Simulation summary

| compound | symmetry | case | method | remark | result |
|---|---|---|---|---|---|
| BH(ads) on Mo(110) | - | 1.12 nm² surface supercell | rev-vdW-DF2 | - | work function (0.9 per nm²) 4.89 eV; mean Bader charge per adsorbate (0.9 per nm²) -0.70 e; work function (5.3 per nm²) 5.28 eV; mean Bader charge per adsorbate (5.3 per nm²) -0.33 e; work function (8.0 per nm²) 5.41 eV; mean Bader charge per adsorbate (8.0 per nm²) -0.39 e |
| reaction Al(Cp)* → Al* + (Cp)* on Al/Sc-terminated Al3Sc(111) | - | - | r2SCAN+rVV10//rev-vdW-DF2 | this method puts whole depositions too far uphill | reaction energy (each species adsorbed separately) -0.50 eV |
| reactant complex of the gas-phase protolysis Ni(tmeda)Cl2 + CH3OH → Ni(tmeda)(CH3O)Cl + HCl | - | triplet; tmeda: tetramethylethylenediamine | PW6B95-D3(BJ)//ωB97X-D3(BJ) | not checked against measurements | enthalpy at 298 K relative to the separated reactants -56.9 kJ/mol |
| Nb on Mo's site in free-standing monolayer MoSi2N4 | - | - | dielectric-dependent range-separated hybrid r2SCAN | such values missed their lab check | transition level above valence band (0/-1) 0.86 eV; transition level below conduction band (0/-1) 1.99 eV; transition level relative to the vacuum level (0/-1) -5.17 eV |
| amorphous SiO₂ with 4.1 OH/nm² | - | band of the bend of OH bonded to Si (mixed with the rock of CH3 bonded to N; the higher in wavenumber of 2 such; 2 modes per cell) at the reacting site before the step O-H* + O-Hf(C5H5)(NMe2)2* → (O)2Hf(C5H5)(NMe2)* + HNMe2 (earlier: HfCp(NMe2)3 binds at O-H and loses NMe2 as HNMe2), 1.5 nm² supercell | rev-vdW-DF2 | not checked against measurements; one small patch, and a learned potential made the glass | infrared intensity (per cell, field normal to the surface) 14 km/mol |
| 4-layer WS₂ with AbA BcB CbC BaB stacking | - | bottom-up stacking notation, uppercase anions | rev-vdW-DF2 with spin-orbit coupling | not checked against measurements | share of the conduction band minimum on layer 1 from the bottom 41 %; share of the conduction band minimum on layer 2 from the bottom 45 %; share of the conduction band minimum on layer 3 from the bottom 12 %; share of the conduction band minimum on layer 4 from the bottom 2 % |
| diamond cubic Si | Fd-3m | In on Si's site next to a vacancy of Si, charge 0, spin 1/2, about C2h symmetry, nucleus: Si with 4 Si at 2.35 to 2.36 Å, 3.91 Å from the atom with the most spin, mean of 4 alike | DFT-HSE06 | sensitive to the k-mesh | net spin on the atom (in its Voronoi cell) 0.019 electrons; net s spin on the atom (in its PAW sphere) 0.001 electrons; net p spin on the atom (in its PAW sphere) 0.008 electrons; net d spin on the atom (in its PAW sphere) 0.001 electrons |
| Ga3≡N• dangling bond near the Si₃N₄/polar Al₀.₂₅Ga₀.₇₅N interfaces | - | 0.9 Å into the Al0.25Ga0.75N from interface 2, the N face, (000-1), of Al0.25Ga0.75N against Si3N4, total charge 0, reaction: N-H + H′2 → N-H′ + HH′ | HISS | one path at one site in one model; an end point may not be fully relaxed; not checked against measurements | energy of the initial state relative to the neutral passivated site alone and H2 in the gas 0.81 eV |
| gaseous CoFCl2 | - | name: dichlorofluorocobalt | ωB97X-D3(BJ) | - | zero-point energy 0.123 eV |
| L12 Ag₃In | - | - | r2SCAN + Boltzmann transport | this method missed its lab check | phonon-limited resistivity at 295 K 5.67 μΩ cm; phonon-limited resistivity at 373 K 7.20 μΩ cm; phonon-limited resistivity at 673 K 13.0 μΩ cm |
| Ta | Im3̄m | compression ∥ [111], all other σij = 0 | DFT-r2SCAN | past the first instability in r2SCAN | strain energy (at 22% compressive strain) 1159.4 meV/atom; strain energy (at 24% compressive strain) 1577.2 meV/atom; strain energy (at 26% compressive strain) 2111.8 meV/atom; strain energy (at 28% compressive strain) 2796.2 meV/atom; strain energy (at 30% compressive strain) 3661.5 meV/atom |
| gas-phase dissociative ionization e⁻ + Hf(vinyl)(OMe)3 → Hf(OMe)3 + C2H3⁺ + 2 e⁻ | - | - | B2GP-PLYP-D3(BJ)//ωB97X-D3(BJ) | not checked against measurements | thermochemical threshold energy at 0 K 12.35 eV |
| isolated neutral Sc–Pb atom pair | - | lowest electronic state found, unrestricted calculation | scalar-relativistic Hartree-Fock | unlike r2SCAN's | net number of unpaired spins (0.4 Å apart) 3; net number of unpaired spins (0.5 Å apart) 3; net number of unpaired spins (0.6 Å apart) 3; net number of unpaired spins (1.2 Å apart) 3; net number of unpaired spins (1.3 Å apart) 3; net number of unpaired spins (1.4 Å apart) 3 |
| gallium zinc oxide (amorphous, 5 Ga per 1 Zn) | - | O atom (bonded to 2 Ga and 1 Zn at 1.81 to 2.01 Å), quenched structure 2, no defects | LAK on r2SCAN geometries | such values missed their lab check; a learned potential made the glass | quadrupole coupling C_Q of ¹⁷O 4.02 MHz |
| 4H-SiC | - | vacancy–chlorine complex (V_Si–Cl_C), 4H polytype, charge 0, spin 1/2, on the hexagonal site of C and the quasi-cubic site of Si, about C1 symmetry, nucleus: C with 3 Si at 1.83 to 1.84 Å, with the most spin | r2SCAN on HSE06 geometries | - | net spin on the atom (in its Voronoi cell) 0.608 electrons |
| vacancy-compensated Al-doped Pca2₁ HfO₂, Al on 6.25% of cation sites and vacancies on 1.56% of O sites | - | (111) film, -2% epitaxial strain, one Hf₃₀Al₂O₆₃ SQS supercell | r2SCAN+rVV10 | the polar phase is strongly distorted | mean Born effective charge of Al 3.29 e; mean Born effective charge of Hf 5.15 e; mean Born effective charge of O -2.56 e |
| isolated neutral Li–Sc atom pair | - | lowest-lying state found, measured from the free-atom dissociation limit | scalar-relativistic PBE0 | not checked against measurements | interaction energy (0.07 Å apart) 8111.4 eV; interaction energy (0.1 Å apart) 4818.3 eV; interaction energy (0.125 Å apart) 3404.0 eV; interaction energy (0.15 Å apart) 2534.2 eV; interaction energy (0.2 Å apart) 1547.0 eV; interaction energy (0.25 Å apart) 1009.5 eV |
| unsupported 6-cation-layer (100) slab cleaved from ferroelectric o-ZrO₂ (Pca21) | - | polar direction c, at the film's own equilibrium in-plane lattice, areas of the bulk-truncated cell, no surface passivation | r2SCAN+rVV10 | not checked against measurements; the film left that phase as it relaxed, and what it became depends on the search | mean cation Bader charge in cation layer 1 (counted from the surface, mean of both faces) 2.62 e; mean cation Bader charge in cation layer 2 (counted from the surface, mean of both faces) 2.66 e; mean cation Bader charge in cation layer 3 (counted from the surface, mean of both faces) 2.67 e |
| the Σ85 (760)[001] symmetric tilt grain boundary in fcc Rh | - | - | DFT-r2SCAN | a lower structure may exist; may depend on the cell's size | shortest Rh-Rh distance 2.42 Å |
| HfSiO₄ | I4₁/amd | hafnium vacancy (V_Hf), total magnetic moment 2 μB for q = +2 and 1 μB for q = +1, metastable configuration at q = +1 | DFT-HSE06 | - | mass-weighted displacement ΔQ between the charge states (+2/+1) 2.62 amu^½ Å; largest displacement of an atom between the charge states (+2/+1) 0.15 Å |
| Hf-substituted InGaZnO₄ (R3m, 11.1% of the Zn sublattice, 1.4×10²¹ cm⁻³) | - | non-SOC calculation, crystal with distinct Ga and Zn layers, ordered array of charge-neutral dopants, undoped lattice constants from r2SCAN | LAK on r2SCAN geometries | the same calculation in HSE06 missed its lab check | calculated change in the band gap (undoped host with as many electrons in jellium) 0.033 eV; rise of the absorption edge (undoped host with as many electrons in jellium) 1.894 eV; optical effective mass (undoped host with as many electrons in jellium) 0.623 m_e; unscreened plasma energy (undoped host with as many electrons in jellium) 2.46 eV |
| gaseous FeF | - | name: iron monofluoride | binary-encounter-Bethe (BEB) theory on Hartree-Fock orbitals with an ωB97M-V threshold | not checked against measurements; Hartree-Fock's electronic state may differ from DFT's; a ground state's spin is unsure | electron-impact ionization rate coefficient (Maxwellian electrons, kT = 2 eV) 2.9e-16 m³/s; electron-impact ionization rate coefficient (Maxwellian electrons, kT = 3 eV) 1.6e-15 m³/s; electron-impact ionization rate coefficient (Maxwellian electrons, kT = 5 eV) 7.6e-15 m³/s; electron-impact ionization rate coefficient (Maxwellian electrons, kT = 10 eV) 3.2e-14 m³/s |
| the gas-phase dissociation AlOCl2 → AlOCl + Cl | - | - | CCSD(T)//ωB97X-D3(BJ) | not checked against measurements | bond dissociation energy at 0 K 3.17 eV |
| gaseous Cu(dmap)2 | - | 10 Pa in 100 Pa of N2, dmap: 1-dimethylamino-2-propoxide | unimolecular rate theory on ωB97M-V//PBE0-D3(BJ) | this method missed its lab check on main-group rates | log10 of the total one-step unimolecular decomposition rate in s⁻¹ (100 °C) -8.0; log10 of the total one-step unimolecular decomposition rate in s⁻¹ (200 °C) -3.4; log10 of the total one-step unimolecular decomposition rate in s⁻¹ (300 °C) -0.4; log10 of the total one-step unimolecular decomposition rate in s⁻¹ (400 °C) 1.7; temperature at which the total one-step unimolecular decomposition rate reaches 0.01 s⁻¹ 245 °C |
| extra Ca atom in amorphous SiOₓ with x = 1.5 | - | q = +1, mean over supercells | PBEsol on r2SCAN geometries | not checked against measurements; the glass is a bond-switching model; charge or spin leaves the guest in some cells | barrier to migrate 10 Å from its lowest site 0.79 eV |
| gas-phase dissociation InEt2Cl → InEtCl + C2H5 | - | - | PBE0-D3(BJ)//ωB97X-D3(BJ) | not checked against measurements | bond dissociation energy at 0 K 2.24 eV |
| the gas-phase dissociative electron attachment e⁻ + IrHF3 → IrF3⁻ + H | - | - | r2SCAN-D4//ωB97X-D3(BJ) | not checked against measurements; a ground state's spin is unsure | thermochemical threshold energy at 0 K -0.23 eV |
| fluorine substituting for oxygen in amorphous indium gallium oxide with In:Ga = 1:2 | - | - | HISS | a learned potential made the glass; not checked against measurements; some sites trap no further electrons; some of its traps are shallow in r2SCAN, and may ionise in a larger cell | standard deviation over sites of the transition level (+1/-1) 0.36 eV |
| N on O's site with added H near the interface of amorphous Al2O3 on bixbyite In2O3(001) | - | 0.1 Å into the bixbyite In2O3 from interface 1 | HISS | one site in one model; includes a wider rearrangement of the stack; not checked against measurements | binding energy (positive if bound) relative to a free H atom (Fermi level at mid-gap of bixbyite In2O3) 4.15 eV |
| gas-phase formation of O⁻ and NCl from the loosely held adduct ClNO⁻ | - | - | ωB97M-V//ωB97X-D3(BJ) | not checked against measurements | dissociation energy at 0 K 6.02 eV |
| gas-phase Co(NO)(PF₃)⁺ production via e⁻ + Co(CO)(NO)(PF₃) → Co(NO)(PF₃)⁺ + CO + 2e⁻ | - | - | r2SCAN-D4//ωB97X-D3(BJ) | not checked against measurements | thermochemical threshold energy at 0 K 9.59 eV |
| InGaZnO₄ in the amorphous phase | - | In atom (bonded to 6 O; 3.66 Å from the defect) at an O vacancy (charge 0; the missing O was bonded to 2 Ga and 1 Zn; nearest metals Ga at 2.3 Å, Zn at 2.7 Å, Ga at 3.1 Å, Ga at 3.2 Å and Zn at 3.5 Å) | DFT-r2SCAN | not checked against measurements; a learned potential made the glass; includes a lasting rearrangement of the glass; with the core hole its sign may differ | initial-state In 1s binding-energy shift (relative to its element's mean in the defect-free film) -0.01 eV; initial-state In 1s binding-energy shift (relative to the same atom without the defect) -0.10 eV |